clean (110) surface of molybdenum, surface Mo atom (bonded to H and 10 Mo, and to Ga of the adsorbate; 0.1 Å above the adsorbate-free surface's top heavy atom) beside intact adsorbed GaEt3, coverage 0.89 per nm² / r2SCAN on r2SCAN+rVV10 geometries (remark: at best metastable, as a reacted form is lower) / ground-state partial charge on Mo from Bader analysis: 0.11 e / Q_Bader of Mo (final state, incl. core-hole charge): -0.33 e
H-terminated Si(111) (one H per top-layer Si atom), Mo atom (in Cl2HMoO2; bonded to 2 O, H and 2 Cl, and to Si of the surface) of reacted MoO2Cl2 (split into Cl2MoO (on H and Si) and O (on Si)), coverage 0.87 per nm² / r2SCAN on r2SCAN+rVV10 geometries (remark: other products may be lower; less sure, as electrons probably drifted into a level that the hole pulls down) / Q_Bader of Mo (final state, incl. core-hole charge): 1.61 e / Bader electron gain ΔN of the adsorbate in response to core ionization (overestimates the transferred charge): 0.54